{"compound": "amorphous-phase InGaZnO4", "system": "Ga atom (bonded to 4 O at 1.82 to 1.86 Å), defect-free, melt-quenched sample 3", "method": "r2SCAN", "remark": "such values missed their lab check; a learned potential made the glass; the sign means little, as η is near 1", "quadrupole coupling C_Q of ⁷¹Ga [MHz]": -13.6, "field-gradient asymmetry η": 0.91}